LC-ωPBE-D3(BJ)/SMD//B3LYP-D4 with no outer waters and a literature proton hydration energy gives the formation of the [CrCl3(OH)(H2O)2]⁻ anion by H⁺ release from aqueous [CrCl3(H2O)3] (remark: the same calculation in ωB97M-V/SMD missed its lab check; the method's mean absolute error on like measurements is 4.1 log units) a pKa at 25 °C of 8.0. ωB97X-D3(BJ) gives gaseous SnMe2(NH2) (name: amidodimethyltin) a Sn-C distance (center to ligand) of 2.155 Å, a Sn-N distance of 2.042 Å, a C-Sn-C angle of 110 degrees and a C-Sn-N angle of 103 degrees. a collision-limit estimate on CCSD(T)//PBE0-D3(BJ) predicts that the gas-phase reaction Si(NMe2)3(OPh) → Si(NMe2)3 + OPh (remark: not checked against measurements) has a log10 of an upper bound on the high-pressure rate constant in s⁻¹ (200 °C) of -28.4, a log10 of an upper bound on the high-pressure rate constant in s⁻¹ (300 °C) of -19.7 and a log10 of an upper bound on the high-pressure rate constant in s⁻¹ (400 °C) of -13.7. r2SCAN predicts that V_O in a monoclinic-HfO2(001) stack between Ti3AlC(001) electrodes (2.0 Å from the electrode's outer plane at interface 1, at a site bonded to 2 Hf + 1 Ti, 7.5×10¹³ per cm²) (remark: one site in one model; only its sign was checked against measurements) has a shift of the electron barrier (positive if the effective work function rises) of 0.17 eV. dielectric-dependent r²SCAN hybrid on r²SCAN geometries gives the negative Frank partial dislocation in zinc telluride (ZnTe) (F-43m) (Burgers vector 1/3⟨111⟩, line along ⟨110⟩, fault plane (111), lowest core structure found, dipole array with cores 20 Å apart) (remark: the same calculation in HSE06 missed its lab check) a highest filled level above the bulk valence band (over both cores, with a bulk gap of 2.5 eV) of 0.86 eV and a lowest empty level above the bulk valence band (over both cores, with a bulk gap of 2.5 eV) of 1.81 eV. r2SCAN gives the vacancy (V_Ag) in fcc silver (remark: the same calculation in PBEsol missed its lab check) a relaxation volume of -5.6 Å³, a slope of the formation energy with tensile biaxial strain in the (111) plane of 39 meV/% and a slope of the formation energy with tensile strain under uniaxial stress along [100] of 5 meV/%. r²SCAN+rVV10 gives the reaction [C4H12NSi]* + Ru(acac)2(CO)2 → [C4H12NSi]Ru(acac)2(CO)* + CO (Ru(acac)2(CO)2 = bis(acetylacetonato)dicarbonylruthenium) at a full inhibitor layer of bis(dimethylamino)dimethylsilane (bound by SiMe2(NMe2)2 + H* → SiC4H12N* + C2H7N; 0.7 per nm²) on methylated a-SiO2 representing SiOCH, with surface densities of 2.8 nm⁻² for Si-CH3 and 1.4 nm⁻² for OH (1.45 nm² cell) (remark: not checked against measurements; one patch of a glass that a learned potential made; the slab may have a lower form) a transition-state energy (relative to the separated reactants) of 1.44 eV, an activation barrier (from the adsorbed state) of 2.26 eV, a reaction energy (from the separated reactants to the adsorbed products) of 0.31 eV and a reaction energy (from the separated reactants to the separated products) of 0.47 eV. PBEsol ΔSCF on r²SCAN+rVV10 geometries gives a Sn atom (bonded to Ni of the surface) of intact adsorbed SnCl4 on bare NiAl (110) substrate (coverage 1.08 per nm²) (remark: not checked against measurements; partly dissociated, with a bond stretched by over 18%; at best metastable, as a reacted form is lower) a core-level Sn 3d5/2 binding-energy shift (relative to Sn bonded to 4 Cl in gaseous SnCl4, after adding the adsorbate-free surface's work function) of -4.34 eV. r²SCAN+rVV10 predicts that a substrate-free ultrathin HfO2 film (polar orthorhombic Pmn21 parent phase, (010) orientation, 5 cation layers) (indexed on a 3.4 × 5.1 × 3.8 Å cell, bare) (remark: not checked against measurements; the k-mesh can miss a band edge) has an electron affinity (from the bulk band edge, face with the higher vacuum level) of 3.61 eV and an electron affinity (from the bulk band edge, face with the lower vacuum level) of 2.96 eV. r²SCAN with HSE06 band edges gives interstitial Cl in rutile MgF2 (P42/mnm) (with the pure elements as reservoirs) (remark: a lower state may be missing; not checked against measurements) a formation energy with Fermi level in mid gap of 3.22 eV and a most stable charge with Fermi level in mid gap of -1 e. r2SCAN gives a neutral vacancy on the Co sublattice (V_Co) in cobalt monosilicide (CoSi) (P2_13) (removed Co referred to the pure element) (remark: not checked against measurements) a formation energy of 1.25 eV. r²SCAN-D4//ωB97X-D3(BJ) gives the gas-phase dissociative electron attachment e⁻ + Si(tBu)Cl2 → SiCl2 + tBu⁻ (remark: not checked against measurements) a thermochemical threshold energy at 0 K of 1.93 eV.